DFT-r2SCAN run on additional Ar atom in a-WSi2, in one cell, at the most stable site, with nearby atoms W 2.51, Si 2.82, Si 2.87 Å away (remark: a most stable site has a host atom moved to another place, and a lower one may have been missed; a learned potential made the glass) finished: vibrational frequency ν_min of Ar (lowest of 3 modes, fixed host) = 192 cm^-1, Ar vibrational frequency (host atoms fixed, middle of three modes) = 212 cm^-1, Ar vibrational frequency (frozen host, highest of three modes) = 262 cm^-1